Computed values

Formula  Functional  Remark  ΔE of reaction with adsorbates at infinite separation [eV]
CH2NH2(a) → CH2NH(a) + H(a) on the Ru(10-11) facet  optB88-vdW//rev-vdW-DF2  not checked against measurements  -0.53
the reaction NH2* → NH* + H* on Mo(111)  optB88-vdW//rev-vdW-DF2  not checked against measurements  -0.22